Calculated properties

Formula, Symmetry, Case, Theory, Remark, Substitution energy [eV]
Mn5Si3-type Y5Si3, -, "Na replacing Si, substitution level 1/12", r²SCAN-L, doubtful: it includes the strain energy of another functional's geometry, 3.75
Hf2ZrRhAu2Al3, "Amm2, No. 38", "Sc replacing Zr, substitution level 1/4", r²SCAN+D3(BJ)-ATM, -, -0.13
BaSr4Ca4, "I4/mmm, No. 139", "K replacing Sr, substitution level 1/12", PET-MAD-S 1.6 (machine-learned potential), -, 0.46
BaPd3Ga2, "P6/mmm, No. 191", "Si replacing Ga, substitution level 1/12", HSE, -, 0.27